DFT results

Task: estimate the rev-vdW-DF2//r²SCAN+rVV10 result for the etch step HCl(g) → Cl (held as an anion, near the surface but with no covalent bond to it) + H (on 1 O) (HCl splitting its H-Cl bond, starting over Ta and O) on Ta$_{2}$O$_{5}$ (amorphous, OH surface density 4.7/nm²) (1.27 nm² surface cell) (remark: not checked against measurements; one patch of a glass that a learned potential made; the surface is metastable, as it has a lower form).
Answer: adsorption energy before reaction (negative if bound) -0.56 eV, reaction energy (from the separated reactants to the product) -0.76 eV and energy of the same dissociation (from the separated reactants to its lowest product found, which may be bonded otherwise than in the equation) -0.93 eV

Task: estimate the r²SCAN on r²SCAN+rVV10 geometries result for a surface W atom (bonded to H and 10 W; level with the adsorbate-free surface's top heavy atom; one of 3 alike) beside reacted H2Se (split into Se (on W) and 2 × H (on W)) on bare (110)-oriented tungsten surface (surface coverage 0.88 nm⁻²) (remark: other products may be lower).
Answer: Bader charge of W (ground state) 0.14 e, Bader charge of W (with the core hole, counting its charge) -0.45 e and range of the initial-state W 4f7/2 shifts over the like atoms (highest less lowest) 0.07 eV

Task: estimate the ωB97M-V/SMD//B3LYP-D4 result for the aqueous cleavage of the Si-Ge bond of SiH(GeH3)F-GeH3 (a cluster model of SiGe) by HF (3 further explicit waters, etchant at 1 mol/L, associative path) (remark: this method missed its lab check; ωB97M-V's barriers for Ge and SiGe are far above those from measured etch rates).
Answer: gas-phase electronic part of the Gibbs energy barrier at 25 °C 79.1 kJ/mol, continuum solvation part of the Gibbs energy barrier at 25 °C -58.9 kJ/mol, zero-point part of the Gibbs energy barrier at 25 °C 3.4 kJ/mol and thermal enthalpy part of the Gibbs energy barrier at 25 °C 1.8 kJ/mol

Task: estimate the rev-vdW-DF2//r²SCAN+rVV10 result for the reaction O(surface) + F2(g) → 2 F(surface) + 1/2 O2(g) on fluorinated m-HfO$_{2}$(001) (7.6 bridging F nm⁻²) after exchange of 3.8 O nm⁻² for 2 F apiece (1.05 nm² surface cell) (remark: not checked against measurements; the starting surface has a lower form).
Answer: mean reaction energy (from zero up to this coverage) -4.59 eV